Task: estimate the r²SCAN result for Pb_Zr in c-trizirconium tetranitride in I-43d (substitution level 1/12).
Answer: calculated widest band gap in the vicinity of the Fermi level 0.771 eV and calculated E_LUMO − E_HOMO 0.771 eV
Measurements on undoped Zr3N4 (cubic (c-Zr3N4), I-43d) find a band gap of 1.6 eV.

Q: What does HSE give for a neutral Se vacancy (4-fold site) in PbCdZn6Se8 in P-42m (32-atom cell, from the pure elements) (remark: doubtful: it includes the strain energy of another functional's geometry)?
A: The E_f is 3.07 eV.

Task: estimate the r²SCAN result for the (001) surface of SrMg2Ag in Cmcm (film 4.2 angstroms in thickness).
Answer: surface energy γ 0.76 J m⁻²

Q: What does GGA-PBEsol give for La4ZrSc3Bi2Sb2 in C2 (remark: doubtful: the cell and its end members may not have kept one structure)?
A: The mixing energy relative to La2Sc2BiSb and La2Zr2BiSb in the I4mm structure is 11.30 meV atom⁻¹.

Q: What does PET-OMat-S (machine-learned potential) give for Cs2ZnSnTe2Se2 in C2?
A: The volume is 37.6 Å³/atom.

Q: What does GGA-PBEsol give for the (11-20) surface of lithium metaantimonate in R-3c (film 5.2 angstroms in thickness)?
A: The CBM depth below vacuum is 5.61 eV.

Task: estimate the PET-OMat-S (machine-learned potential) result for the (10-11) surface of TaNi2P2 in P-3m1 (film 13.8 angstroms in thickness).
Answer: surface energy γ 0.80 J m⁻²

Q: What does HSE give for Rh_Ga^0 in Y2RhGa6 in P-3 (27-atom supercell, referenced to the pure elements) (remark: doubtful: it includes the strain energy of another functional's geometry)?
A: The E_f is -0.94 eV.

Q: What does GGA-PBEsol give for ZrAg2In in P4mm (remark: without LO-TO splitting)?
A: The highest optical phonon frequency at Γ is 181 1/cm.

Task: estimate the r2SCAN+rVV10 result for Y2Rh2Zn in C2/c.
Answer: volume 19.6 Å³/atom

Q: What does GGA-PBEsol give for the (100) surface of alpha-Sr2VO4 (film 7.6 angstroms in thickness)?
A: The net magnetic moment μ is 0.10 μB per atom.

Task: estimate the r²SCAN result for Ba2Sr6Au in Fm-3m.
Answer: volume 53.8 Å³/atom

Q: What does DFT-LDA give for Vac_Zn^0 (site 2 of 2) in Rb2Zn3O4 in C2/c (36-site supercell)?
A: The net spin magnetization integrated over the cell is 1.917 Bohr magnetons and the largest local spin magnetic moment μ_spin is 0.255 Bohr magnetons.

Q: What does HSE give for Vac_Zn^0 in Sc4Cu2ZnAl in R-3m (32-atom supercell, referenced to the pure elements) (remark: doubtful: it includes the strain energy of another functional's geometry)?
A: The E_f is 1.44 eV.

Task: estimate the GGA-PBEsol result for the (110) surface of pyrite-type plumbic oxide in Pa-3 (film 5.7 angstroms in thickness).
Answer: mean nearest-neighbour distance 2.128 Å, z_max − z_min of the slab's atomic positions 4.407 Å and shortest nearest-neighbor distance 2.103 Å

Task: estimate the GGA-PBEsol result for Fe_Ni^0 (site 3 of 5) in FeNi5 in Amm2 (36-site supercell).
Answer: mean outward displacement of first-shell atoms from the defect site 0.001 Å and largest atomic shift in the host crystal 0.027 Å

Task: estimate the DFT-LDA result for Vac_Pd^0 in Tl2PdBr4 in P4/mmm (28-atom supercell, referenced to the pure elements) (remark: doubtful: it includes the strain energy of another functional's geometry).
Answer: E_f 2.28 eV

Q: What does DFT-LDA give for Vac_Cl^0 (2-fold site) in potassium magnesium trichloride in P4/mbm (40-atom supercell, referenced to the pure elements) (remark: doubtful: it includes the strain energy of another functional's geometry)?
A: The E_f is 5.07 eV.

Task: estimate the r²SCAN result for BaMg2Ag2Ga2 in R-3m.
Answer: lattice parameter along the a axis 4.563 Å, c-axis length 27.17 Å, density 5.503 g/cc, mean nearest-neighbour distance 2.836 Å and shortest nearest-neighbor distance 2.693 Å

Q: What does HSE12s give for TaNbAu4 in Cmmm?
A: The DOS within ~0.4 eV of EF is 0.221 states/eV per atom and the mixing energy relative to NbAu2 and TaAu2 in the P6/mmm structure is -7.566 meV atom⁻¹.

Q: What does GGA-PBEsol give for Sr9YAg4Zn2 in P1 (two dopants in close proximity)?
A: The DOS within ~0.4 eV of EF is 0.876 states/eV per atom.

Q: What does r²SCAN give for V5MnRu4 in P4/mmm?
A: The formation energy per atom is -0.27 eV/atom.

Q: What does AM05 give for Np2AsP in P4/mmm?
A: The DOS within ~0.4 eV of EF is 2.448 states/eV per atom, the degree of spin polarisation around EF is 86.55 % and the largest local spin magnetic moment μ_spin is 3.674 Bohr magnetons.

Q: What does SOGGA give for Vac_Ru^0 (next to 8 Ru and 4 W) in W2Ru5Ir in I4/mmm (32-atom supercell, referenced to the pure elements) (remark: doubtful: it includes the strain energy of another functional's geometry)?
A: The E_f is 3.44 eV.

Task: estimate the r²SCAN result for Ag substituting for Sr (12-fold site) in Ruddlesden–Popper Sr3Ti2O7 in I4/mmm (1 in 6).
Answer: net spin magnetization integrated over the cell 0.999 Bohr magnetons and largest local spin magnetic moment μ_spin 0.365 Bohr magnetons

Task: estimate the HISS result for the (010) surface of CdHg2Te3 in Cc (film 13.8 angstroms in thickness).
Answer: calculated minimum vertical band gap 1.411 eV

Q: What does r²SCAN give for Vac_Hf^0 in hafnium titanate in Pnc2 (24-site supercell)?
A: The net spin magnetization integrated over the cell is 4 Bohr magnetons and the largest local spin magnetic moment μ_spin is 0.777 Bohr magnetons.

Q: What does HSEsol+SOC give for Pt_Co (next to 8 Si) in VCo3Si5 in I-4m2 (substitution level 1/12)?
A: The DOS within ~0.4 eV of EF is 0.233 states/eV per atom.

Q: What does GAM give for Au3CuGa2 in Pmmn (remark: doubtful: it includes the strain energy of another functional's geometry)?
A: The formation energy per atom is -0.07 eV/atom.

Q: What does HSE give for Co_Zn in zinc tungsten oxide in P2/c (substitution level 1/8)?
A: The lattice parameter along the a axis is 4.693 Å, the cell parameter along the b axis is 5.745 Å, the c-axis length is 4.912 Å, the average distance from the impurity site to the 6 nearest atoms is 2.107 Å and the relative change in volume per atom is -0.066 %.

Q: What does HSE give for the (311) surface of NbMo in Fd-3m (film 7.7 angstroms in thickness)?
A: The calculated band gap is 0.00 eV.

Q: What does r²SCAN give for Rh_Ge in copper germanium sulphide in Imm2 (substitution level 1/5)?
A: The DOS within ~0.4 eV of EF is 0.226 states/eV per atom.